[isotropic Eliashberg theory in PBEsol] V3BN (Cmcm, orthorhombic): superconducting critical temperature Tc from the isotropic Eliashberg equations = 0.4 K